DFT results

amorphous InGaO_x (In/Ga = 1/1), In atom (bonded to 6 O; 3.76 Å from the defect) at an O vacancy holding two H (charge +2; as one H on metal and a hydroxyl; the missing O was bonded to 1 In and 2 Ga; nearest metals In at 2.0 Å, Ga at 2.2 Å, Ga at 2.2 Å, Ga at 3.2 Å and In at 3.3 Å)
functional: DFT (r2SCAN)
remark: not checked against measurements; a learned potential made the glass; the structure isn't a minimum in HSE06; without the cell's charged background, about 0.2 eV higher per unit of positive charge; with the core hole its sign may differ
initial-state contribution to the In 1s binding energy shift from the average over In atoms in the defect-free film: 0.16 eV
In 1s binding energy shift in the initial-state approximation, relative to the same atom without the defect: 0.29 eV

amorphous mixed oxide of indium, gallium and zinc in the atomic proportions 10:1:1, In atom (bonded to 5 O and 1 H; to 5 O without the defect; 2.44 Å from the defect) at interstitial H (charge -1; as H on metal; nearest metals In at 1.9 Å, In at 1.9 Å, In at 2.4 Å, Zn at 2.7 Å and In at 3.0 Å)
functional: DFT (r2SCAN)
remark: not checked against measurements; a learned potential made the glass; usually not the lowest form at this charge; without the cell's charged background, about 0.2 eV higher per unit of positive charge; with the core hole its sign may differ
initial-state contribution to the In 1s binding energy shift from the average over In atoms in the defect-free film: 0.04 eV
In 1s binding energy shift in the initial-state approximation, relative to the same atom without the defect: -0.03 eV

amorphous mixed oxide of indium, gallium and zinc in the atomic proportions 4:2:3, In atom (bonded to 5 O; to 6 O without the defect; 2.31 Å from the defect) at an O vacancy (charge 0; the missing O was bonded to 2 In and 1 Ga; nearest metals Ga at 1.4 Å, In at 1.8 Å, In at 2.3 Å, Zn at 2.7 Å and Zn at 3.4 Å)
functional: DFT (r2SCAN)
remark: not checked against measurements; a learned potential made the glass; with the core hole its sign may differ
initial-state contribution to the In 1s binding energy shift from the average over In atoms in the defect-free film: 0.02 eV
In 1s binding energy shift in the initial-state approximation, relative to the same atom without the defect: 0.25 eV

amorphous InZnO_x (In/Zn = 1/1), In atom (bonded to 5 O; 2.82 Å from the defect) at interstitial H (charge -1; as a hydroxyl; nearest metals Zn at 2.3 Å, In at 2.5 Å, In at 2.6 Å, In at 2.8 Å and In at 2.8 Å)
functional: DFT (r2SCAN)
remark: not checked against measurements; a learned potential made the glass; metals trap two of the electrons, and in HSE06 such forms are almost never as stable as charge +1; includes a lasting rearrangement of the glass; without the cell's charged background, about 0.2 eV higher per unit of positive charge; with the core hole its sign may differ
initial-state contribution to the In 1s binding energy shift from the average over In atoms in the defect-free film: 0.33 eV
In 1s binding energy shift in the initial-state approximation, relative to the same atom without the defect: -0.33 eV